DFT results

At the GFN1-xTB (tight binding) level, Ga3Al3P4As2 (Cm) ((1+1) SL) shows a G_VRH of 34.63 GPa, a modulus of elasticity (Hill average) of 87.59 GPa, a Γ-point frequency of the computational cell's topmost phonon branch of 391.8 cm⁻¹, a polycrystalline Poisson's ratio ν (Hill average) of 0.265, an empirically predicted hardness HV of 5.229 GPa and a longitudinal wave speed cL in a polycrystal of 5.540 km/s. According to PET-OMAD-S (machine-learned potential), ordered AgGa0.5Al0.5S2 (I-4) has a G_VRH of 19.46 GPa, a modulus of elasticity (Hill average) of 53.44 GPa, an elastic stiffness coefficient c11 of 89.57 GPa, an elastic stiffness coefficient c12 of 65.04 GPa, an elastic stiffness coefficient c13 of 59.95 GPa and an elastic stiffness coefficient c33 of 82.50 GPa. According to PET-MAD-S 1.6 (machine-learned potential), ordered Ga0.5Al0.5Sb (Cm) has a G_VRH of 26.86 GPa, a modulus of elasticity (Hill average) of 68.33 GPa, a Γ-point frequency of the computational cell's topmost phonon branch of 314.8 cm⁻¹, a polycrystalline Poisson's ratio ν (Hill average) of 0.272, an empirically predicted hardness HV of 4.055 GPa and a longitudinal wave speed cL in a polycrystal of 4.213 km/s. When Ga0.5Al0.5Sb (alloy, F-43m) is measured, the Knoop hardness is 335 kgf/mm² (polycrystal). According to PET-OMat-S (machine-learned potential), PtCo (P4/nmm) ((2+2) SL) has a G_VRH of 90.72 GPa, a modulus of elasticity (Hill average) of 237.6 GPa, a polycrystalline Poisson's ratio ν (Hill average) of 0.310, a longitudinal wave speed cL in a polycrystal of 4.568 km/s, a shear sound speed (polycrystalline) of 2.399 km/s and an elastic-constant Debye temperature TD of 336.4 K. Experimentally, PtCo (phase not stated) has a Young's modulus of 196.13 GPa (tempered after quenching, partly ordered). According to PET-OMat-S (machine-learned potential), IrNi (Pmmm) ((3+3) SL) has a G_VRH of 119.0 GPa, a modulus of elasticity (Hill average) of 309.5 GPa, a polycrystalline Poisson's ratio ν (Hill average) of 0.301, a longitudinal wave speed cL in a polycrystal of 5.078 km/s, a shear sound speed (polycrystalline) of 2.710 km/s and an elastic-constant Debye temperature TD of 384.7 K. At the PET-OMAD-S (machine-learned potential) level, MoWGe2Si2 (P4mm) (1 + 1 superlattice) shows a G_VRH of 147.3 GPa and a modulus of elasticity (Hill average) of 352.2 GPa. At the GFN1-xTB (tight binding) level, SnGeSi4 (I-4m2) ((1+1) SL) shows a G_VRH of 32.36 GPa, a modulus of elasticity (Hill average) of 85.32 GPa, a Γ-point frequency of the computational cell's topmost phonon branch of 454.7 cm⁻¹, a polycrystalline Poisson's ratio ν (Hill average) of 0.318, an empirically predicted hardness HV of 4.886 GPa and a longitudinal wave speed cL in a polycrystal of 5.861 km/s. At the PET-MAD-S 1.6 (machine-learned potential) level, LaYCF (P3m1) (3 + 3 superlattice) shows a G_VRH of 51.11 GPa and a modulus of elasticity (Hill average) of 125.0 GPa.